Within r2SCAN meta-GGA, titanium at the coincidence-site-lattice interface between rhodium (111) and titanium-terminated TiN(111) (one solute atom per 1.00 nm², matched at 16:13 surface cells, rotated by 13.9°, TiN strained by -0.4% and -0.4%) (remark: this method missed its lab check; an idealized interface, with no sites tried inside the TiN; the conductor would break within itself first) is found to have a Rice-Wang change in the work of separation per solute atom (negative if embrittling) (solute on the TiN fracture surface) of 2.97 eV and a change in the work of separation per area (solute on the TiN fracture surface) of 0.48 J/m².

Ti substitution for Si at the Σ11 (113)[11̄0] symmetric tilt GB in fluorite CoSi₂ (one solute atom per 0.94 nm²) was studied in RPBE (remark: not checked against measurements; the fracture surfaces are metastable), where its Rice-Wang change in the work of separation per solute atom (negative if embrittling) (solute at its most stable site on either fracture surface) equals -0.26 eV.